Calculated properties

RPA@r2SCAN on r2SCAN+rVV10 geometries predicts that monoclinic HfO$_2$ (P21/c) (ε$_{xx}$ = ε$_{yy}$ = +2% referred to the polar phase's (001) plane, this phase's own lowest-energy orientation) (remark: not checked against measurements) has a total energy difference with respect to the Pca2_1 ferroelectric film of -79.7 meV per formula unit.

HSE06 on r2SCAN+rVV10 geometries gives tetragonal P42/nmc ZrO$_2$ with Ti substituting 6.25% of the cations (Zr$_{30}$Ti$_2$O$_{64}$ SQS supercell, one configuration, matched to the polar phase's (001) plane at -1% biaxial strain, own lowest-energy orientation) (remark: the same calculation in r2SCAN+rVV10 missed its lab check) a total energy difference with respect to the Pca2_1 ferroelectric film of 19.6 meV per formula unit.

r2SCAN+rVV10 gives monoclinic (P21/c) Hf0.5Zr0.5O2 with Sc on 6.25% of the cation sites and compensating vacancies on 1.56% of the O sites (clamped to the polar phase's (001) plane at -2% biaxial strain, in its own lowest orientation, one quasi-random Hf15Zr15Sc2O63 cell) (remark: not checked against measurements) a total energy difference with respect to the Pca2_1 ferroelectric film of -28.2 meV per formula unit.

LDA gives Mg:ZrO$_2$ in the antipolar Pbca phase, 3.12 cation% Mg, with compensating V_O on 1.56% of O sites (Zr$_{31}$MgO$_{63}$ SQS supercell, one configuration, matched to the polar phase's (111) plane at 0% biaxial strain, own lowest-energy orientation) (remark: not checked against measurements) a total energy difference with respect to the Pca2_1 ferroelectric film of -9.0 meV per formula unit.

LDA gives t-HfO$_2$:Mg (P42/nmc) with 3.12% Mg on the cation sublattice and 1.56% charge-compensating V_O on the O sublattice (Hf$_{31}$MgO$_{63}$ SQS supercell, one configuration, matched to the polar phase's (111) plane at -3% biaxial strain, own lowest-energy orientation) (remark: the same calculation in r2SCAN+rVV10 missed its lab check; the tetragonal cell is distorted, and is tetragonal only on average) a total energy difference with respect to the Pca2_1 ferroelectric film of -16.9 meV per formula unit.

LDA gives Hf$_{0.5}$Zr$_{0.5}$O$_2$, o-phase, Pbca, antipolar (Hf$_{16}$Zr$_{16}$O$_{64}$ SQS supercell, one configuration, matched to the polar phase's (111) plane at +3% biaxial strain, own lowest-energy orientation) (remark: not checked against measurements) a total energy difference with respect to the Pca2_1 ferroelectric film of -1.3 meV per formula unit.

r²SCAN predicts that Gd:ZrO$_2$ in the antipolar Pbca phase, 6.25 cation% Gd, with compensating V_O on 1.56% of O sites (Zr$_{30}$Gd$_2$O$_{63}$ SQS supercell, one configuration, matched to the polar phase's (111) plane at -1% biaxial strain, own lowest-energy orientation) (remark: not checked against measurements) has a total energy difference with respect to the Pca2_1 ferroelectric film of -3.5 meV per formula unit.

r²SCAN gives tetragonal (P42/nmc) ZrO2 with Al on 6.25% of the cation sites and compensating vacancies on 1.56% of the O sites (clamped to the polar phase's (001) plane at -1% biaxial strain, in its own lowest orientation, one quasi-random Zr30Al2O63 cell) (remark: the same calculation in r2SCAN+rVV10 missed its lab check) a total energy difference with respect to the Pca2_1 ferroelectric film of -0.7 meV per formula unit.

LDA gives polar orthorhombic (Pca21) Hf0.5Zr0.5O2 with La on 6.25% of the cation sites and compensating vacancies on 1.56% of the O sites (clamped to the polar phase's (111) plane at -2% biaxial strain, in its own lowest orientation, one quasi-random Hf15Zr15La2O63 cell) (remark: not checked against measurements) a total energy difference with respect to the Pca2_1 ferroelectric film of 0.0 meV per formula unit.

LDA predicts that Ce-substituted Hf$_{0.5}$Zr$_{0.5}$O$_2$ (monoclinic, P21/c) with a Ce cation fraction of 6.25% (Hf$_{15}$Zr$_{15}$Ce$_2$O$_{64}$ SQS supercell, one configuration, matched to the polar phase's (001) plane at +1% biaxial strain, own lowest-energy orientation) (remark: not checked against measurements) has a total energy difference with respect to the Pca2_1 ferroelectric film of -30.2 meV per formula unit.

GGA-PBEsol gives germanium-doped ZrO$_2$, antipolar orthorhombic phase (Pbca), dopant concentration 6.25% of cation sites (Zr$_{30}$Ge$_2$O$_{64}$ SQS supercell, one configuration, matched to the polar phase's (001) plane at 0% biaxial strain, own lowest-energy orientation) (remark: not checked against measurements) a total energy difference with respect to the Pca2_1 ferroelectric film of 18.7 meV per formula unit.

r2SCAN+rVV10 predicts that titanium-doped Hf$_{0.5}$Zr$_{0.5}$O$_2$, antipolar orthorhombic phase (Pbca), dopant concentration 6.25% of cation sites (Hf$_{15}$Zr$_{15}$Ti$_2$O$_{64}$ SQS supercell, one configuration, matched to the polar phase's (001) plane at -2% biaxial strain, own lowest-energy orientation) (remark: not checked against measurements) has a total energy difference with respect to the Pca2_1 ferroelectric film of -40.3 meV per formula unit.

r2SCAN+rVV10 gives cerium-doped HfO$_2$, antipolar orthorhombic phase (Pbca), dopant concentration 6.25% of cation sites (Hf$_{30}$Ce$_2$O$_{64}$ SQS supercell, one configuration, matched to the polar phase's (111) plane at -2% biaxial strain, own lowest-energy orientation) (remark: not checked against measurements) a total energy difference with respect to the Pca2_1 ferroelectric film of -16.6 meV per formula unit.

LDA predicts that Ca-doped polar orthorhombic Hf$_{0.5}$Zr$_{0.5}$O$_2$ (Pca2₁) with Ca on 3.12% of cation sites and charge-compensating vacancies on 1.56% of O sites (Zr$_{16}$Hf$_{15}$CaO$_{63}$ SQS supercell, one configuration, matched to the polar phase's (111) plane at -1% biaxial strain, own lowest-energy orientation) (remark: not checked against measurements) has a total energy difference with respect to the Pca2_1 ferroelectric film of 0.0 meV per formula unit.

r2SCAN+rVV10 predicts that Gd-doped polar orthorhombic Hf$_{0.5}$Zr$_{0.5}$O$_2$ (Pca2₁) with Gd on 6.25% of cation sites and charge-compensating vacancies on 1.56% of O sites (Hf$_{15}$Zr$_{15}$Gd$_2$O$_{63}$ SQS supercell, one configuration, matched to the polar phase's (111) plane at +3% biaxial strain, own lowest-energy orientation) (remark: not checked against measurements) has a total energy difference with respect to the Pca2_1 ferroelectric film of 0.0 meV per formula unit.

GGA-PBEsol gives t-Hf$_{0.5}$Zr$_{0.5}$O$_2$:Mg (P42/nmc) with 3.12% Mg on the cation sublattice and 1.56% charge-compensating V_O on the O sublattice (Zr$_{16}$Hf$_{15}$MgO$_{63}$ SQS supercell, one configuration, matched to the polar phase's (001) plane at -3% biaxial strain, own lowest-energy orientation) (remark: the same calculation in r2SCAN+rVV10 missed its lab check) a total energy difference with respect to the Pca2_1 ferroelectric film of 2.6 meV per formula unit.

r²SCAN gives antipolar orthorhombic (Pbca) HfO2 with Ca on 3.12% of the cation sites and compensating vacancies on 1.56% of the O sites (clamped to the polar phase's (111) plane at +2% biaxial strain, in its own lowest orientation, one quasi-random Hf31CaO63 cell) (remark: not checked against measurements) a total energy difference with respect to the Pca2_1 ferroelectric film of -4.0 meV per formula unit.

r2SCAN+rVV10 gives t-ZrO$_2$:Y (P42/nmc) with 6.25% Y on the cation sublattice and 1.56% charge-compensating V_O on the O sublattice (Zr$_{30}$Y$_2$O$_{63}$ SQS supercell, one configuration, matched to the polar phase's (111) plane at -3% biaxial strain, own lowest-energy orientation) (remark: this method missed its lab check; the tetragonal cell is distorted, and is tetragonal only on average) a total energy difference with respect to the Pca2_1 ferroelectric film of -43.7 meV per formula unit.

r2SCAN+rVV10 predicts that Pca2₁ HfO$_2$ with 6.25% Si on the cation sites (Hf$_{30}$Si$_2$O$_{64}$ SQS supercell, one configuration, matched to the polar phase's (001) plane at -2% biaxial strain, own lowest-energy orientation) (remark: not checked against measurements) has a total energy difference with respect to the Pca2_1 ferroelectric film of 0.0 meV per formula unit.

GGA-PBEsol predicts that monoclinic (P21/c) HfO2 with Ti on 6.25% of the cation sites (clamped to the polar phase's (111) plane at +2% biaxial strain, in its own lowest orientation, one quasi-random Hf30Ti2O64 cell) (remark: not checked against measurements) has a total energy difference with respect to the Pca2_1 ferroelectric film of -21.4 meV per formula unit.

r2SCAN+rVV10 gives monoclinic P21/c Hf$_{0.5}$Zr$_{0.5}$O$_2$ with 6.25% cation-site Al doping and 1.56% of O sites vacant for charge compensation (Hf$_{15}$Zr$_{15}$Al$_2$O$_{63}$ SQS supercell, one configuration, matched to the polar phase's (111) plane at -1% biaxial strain, own lowest-energy orientation) (remark: not checked against measurements; the monoclinic phase is strongly distorted) a total energy difference with respect to the Pca2_1 ferroelectric film of 3.7 meV per formula unit.

GGA-PBEsol predicts that Sr-doped polar orthorhombic HfO$_2$ (Pca2₁) with Sr on 3.12% of cation sites and charge-compensating vacancies on 1.56% of O sites (Hf$_{31}$SrO$_{63}$ SQS supercell, one configuration, matched to the polar phase's (001) plane at -3% biaxial strain, own lowest-energy orientation) (remark: not checked against measurements) has a total energy difference with respect to the Pca2_1 ferroelectric film of -60.2 meV per formula unit.

r2SCAN+rVV10 predicts that Sr:ZrO$_2$ in the antipolar Pbca phase, 3.12 cation% Sr, with compensating V_O on 1.56% of O sites (Zr$_{31}$SrO$_{63}$ SQS supercell, one configuration, matched to the polar phase's (001) plane at +2% biaxial strain, own lowest-energy orientation) (remark: not checked against measurements) has a total energy difference with respect to the Pca2_1 ferroelectric film of -24.9 meV per formula unit.

r²SCAN predicts that monoclinic (P21/c) HfO2 with Al on 6.25% of the cation sites and compensating vacancies on 1.56% of the O sites (clamped to the polar phase's (001) plane at -2% biaxial strain, in its own lowest orientation, one quasi-random Hf30Al2O63 cell) (remark: not checked against measurements) has a total energy difference with respect to the Pca2_1 ferroelectric film of -47.0 meV per formula unit.